Computed values

According to HSE06 on r2SCAN geometries, an O atom (bonded to 2 Ga and 2 Zn at 1.87 to 2.19 Å) in Ga-Zn-O in the amorphous phase (Ga:Zn at. ratio 1:2) (undefected host, quenched structure no. 3) (remark: such values missed their lab check; a learned potential made the glass) has a ¹⁷O quadrupole coupling constant (C_Q) of 2.08 MHz. According to LAK on r2SCAN geometries, an O atom (bonded to 3 Ga; 2.92 Å from the defect) at an O vacancy (charge +2; the missing O was bonded to 3 Ga; nearest metals Ga at 1.4 Å, Ga at 2.0 Å, Ga at 2.3 Å, Ga at 2.7 Å and Ga at 3.3 Å) in amorphous Ga$_2$O$_3$ (a-Ga$_2$O$_3$) (remark: such values missed their lab check; a learned potential made the glass) has a ¹⁷O quadrupole coupling constant (C_Q) of 4.85 MHz.